Simulation summary

Calculations on LiMgAs (space group I-4m2) with DFT (r2SCAN) yield a ΔEf of -0.9 eV/atom.